compound  space group  case  theory  remark  result
Ag₂SiSeS₂  Cmc2₁  -  r²SCAN+rVV10  -  bulk modulus B 56 GPa
YHf5N6  C2/m  -  r2SCAN  -  degree of elongation of the equilibrium particle shape 1; Wulff shape flatness 1.008; mean surface energy of the equilibrium morphology 1.57 J m-2; formation energy of a 5-nanometer particle -1.721 eV per atom
Tb₅Pd₂Sb  I4/mcm  (001) surface  r2SCAN  on the Sb side of (001), S next to Tb, H to Pd and Tb  H₂S dissociated-state energy with the fragments next to each other (r2SCAN meta-GGA) -2.39 eV
NiGa₇(BF₄)₈  P1  -  HSE06  -  calculated minimum direct band gap 2.71 eV